First-principles data

r2SCAN meta-GGA gives beta-beryllium monoxide (non-spin-polarized) a calculated band gap of 8.09 eV. In the lab, BeO (wurtzite, P63mc) shows a band gap of 10.5 eV (approximate value).
r2SCAN+rVV10 predicts that trigonal ZnBe2Se3 (space group P31) has a formation enthalpy of -0.89 eV per atom.
r2SCAN+rVV10 predicts that triclinic Zr3Se5 (space group P-1) has a density of 5.80 g/cc, a ΔE vs. competing phases of 9 meV per atom, an atomization energy per atom of 5.51 eV per atom and a density of states at the Fermi level of 0.42 per eV per atom.
r2SCAN+rVV10 gives orthorhombic Mg2VSe4F (space group Pnnm) a formation enthalpy of -1.37 eV per atom.